Calculated properties

- BeCdHgSe3 (space group P3m1), -1% biaxial strain in the (0001) plane: DFT (PBEsol) (remark: doubtful: the gap is so narrow that the bands may be inverted) mean electron effective mass 0.04 m_e
- Yb2O2S (space group P-3m1): DFT (PBEsol) (remark: doubtful) mean electron effective mass 0.64 m_e
- monoclinic Mg₄CdHgSn₂Se₈ (space group Pm, #6): DFT (r2SCAN) mean electron effective mass 0.28 m_e
- tetragonal ZnHfN₂ (space group I4₁/amd, #141): DFT (PBEsol) mean electron effective mass 0.38 m_e